First-principles data

crystal & symmetry & case & method & result & measured \\
\hline
NaRbH$_{2}$O$_{2}$ & No. 6 & - & PBEsol & length of lattice vector a 4.206 Å; unit-cell parameter b 4.028 Å; c 5.923 Å & - \\
ScInO3 & R3c & (11-20) surface, 10.8 Å film & r2SCAN & calculated smallest direct gap 2.605 eV & - \\
GeSb$_{2}$Se$_{4}$ & No. 160 & - & HSEsol & calculated band-gap energy 0.39 eV & - \\
TiZrRuN$_{3}$ & No. 156 & S-for-N substitution (S$_{N}$) (next to 3 Ru and 3 Ti), x_S = 8.33% & PBEsol & length of lattice vector a 3.184 Å; c 7.362 Å; mean dopant-site bond length (CN = 6) 2.393 Å; ΔV$_{atom}$/V$_{atom}$ 6.154 % & - \\
wurtzite CdSe(11-20) surface & No. 186 & 8.6 Å slab & WC & calculated band-gap energy 1.53 eV & bulk CdSe (P63mc): band gap 1.7 eV (bulk) \\
AlGa$_{3}$In$_{4}$N$_{8}$ & No. 8 & neutral In monovacancy (V$_{In}$) (site 1 of 4), relative to the pure elements, supercell of 32 atoms & PBEsol & defect formation enthalpy ΔH$_{f}$ 6.35 eV & - \\
Zn$_{4}$CaSrP$_{4}$ & No. 12 & - & PBEsol & formation energy per atom -0.71 eV/atom & - \\
CsCl-type VMn(110) surface & - & 12.1 Å slab & PET-OMat-S (machine-learned potential) & surface energy σ 2.95 J/m² & - \\
rutile GeO$_{2}$(101) surface & - & 4.8 Å slab & PBEsol & CBM depth below vacuum 4.85 eV & - \\
WMoC & P21/c & - & PBE & Debye temperature from elastic constants 506.7 K & - \\
Ga$_{3}$Te$_{2}$Se & - & Sb-for-Te substitution (Sb$_{Te}$) (site 4 of 4) in a sheet, site fraction 1/12 & PBEsol & length of lattice vector a 3.944 Å; unit-cell parameter b 22.86 Å; thickness between the outermost atoms 5.532 Å; mean dopant-site bond length (CN = 3) 2.643 Å; relative change in area per atom -1.134 % & - \\
Cr$_{2}$Nb$_{2}$CN & No. 99 & - & PBEsol & lowest Γ-point phonon frequency excluding acoustic modes (imaginary reported as negative) 151.2 cm-1 & - \\